{"compound": "ZrMo2O8", "space_group": "C2/c", "system": "-1.6% uniaxial strain along [010]", "method": "DFT (PBEsol)", "lowest optical phonon at the zone centre (negative if imaginary) [cm⁻¹]": 60.14, "mean electronic relative permittivity": 5.024, "long-wavelength refractive index (mean over directions)": 2.241}
{"compound": "MgN₂Ta", "space_group": "R3̄m, no. 166", "method": "DFT (PBEsol)", "lowest optical phonon at the zone centre (negative if imaginary) [cm⁻¹]": 212.2}
{"compound": "CaIrSn", "space_group": "P4/nmm, no. 129", "system": "pressurized to 3 GPa", "method": "PET-OMAD-S (machine-learned potential)", "lowest optical phonon at the zone centre (negative if imaginary) [cm⁻¹]": 86.92}
{"compound": "L21 Co₂GaMn", "method": "MACE-MPA-0 (machine-learned potential)", "lowest optical phonon at the zone centre (negative if imaginary) [cm⁻¹]": 206.8}